Crystal	Case	Theory	Remark	Result
amorphous In-Ga-Zn-O (In:Ga:Zn = 4:1:1)	O atom (neighbours In at 2.03 Å (which has 5 O), In at 2.12 Å (5 O), In at 2.17 Å (5 O); 2.7 Å from the defect) at an O vacancy (charge 0; the missing O was bonded to 3 In; nearest metals In at 1.7 Å, In at 2.1 Å, In at 2.5 Å, In at 3.1 Å and In at 3.1 Å)	r²SCAN	such values missed their lab check; a learned potential made the glass; it may ionize in a larger cell	NQCC C_Q for ¹⁷O 5.11 MHz; η_Q 0.45
amorphous In-Ga-Zn-O (In:Ga:Zn = 1:2:1)	O atom (bonded to 3 In and 1 Ga; to 2 In and 1 Ga without the defect; 3.14 Å from the defect) at an O vacancy holding one H (charge +1; as H on metal; the missing O was bonded to 2 In, 1 Ga and 1 Zn; nearest metals Zn at 2.0 Å, In at 2.2 Å, In at 2.3 Å, Ga at 2.5 Å and In at 3.3 Å)	HSE06 on r2SCAN geometries	such values missed their lab check; a learned potential made the glass; the sign means little, as η is near 1	NQCC C_Q for ¹⁷O -2.51 MHz
amorphous In-Ga-Zn-O (In:Ga:Zn = 1:4:1)	O atom (bonded to 1 In, 1 Ga and 2 Zn; 3.07 Å from the defect) at interstitial H (charge -1; as H on metal; nearest metals In at 1.7 Å, Ga at 2.6 Å, In at 2.7 Å, Ga at 2.8 Å and Zn at 2.8 Å)	r²SCAN	such values missed their lab check; a learned potential made the glass; usually not the lowest form at this charge	NQCC C_Q for ¹⁷O 3.46 MHz; η_Q 0.58
am-Ga₂O₃	O atom (bonded to 3 Ga; 3.66 Å from the defect) at interstitial H (charge -1; as H on metal; nearest metals Ga at 1.6 Å, Ga at 2.3 Å, Ga at 3.0 Å, Ga at 3.1 Å and Ga at 3.2 Å)	HSE06 on r2SCAN geometries	such values missed their lab check; a learned potential made the glass; usually not the lowest form at this charge	NQCC C_Q for ¹⁷O 5.01 MHz